Simulation summary

PBEsol on HSE06 geometries gives a pair made of Sc replacing Al and an Al vacancy in 2H-AlN (charge -1, spin 1, about Cs symmetry, nucleus: Al with 4 N at 1.87 to 1.90 Å, 1.87 Å from the atom with the most spin, mean of 2 alike) an e²qQ/h of ²⁷Al of 3.42 MHz and a ∫(ρ↑ − ρ↓) dV over the atom's Voronoi cell of 0.002 electrons.

PBEsol on HSE06 geometries predicts that Mg on Al's site next to Zr on Al's site in α-Al2O3 [R-3c] (charge +1, spin 1/2, about C1 symmetry, nucleus: Al with 6 O at 1.85 to 1.95 Å, 3.28 Å from the atom with the most spin) (remark: the sign means little, as η is near 1) has an e²qQ/h of ²⁷Al of 1.71 MHz.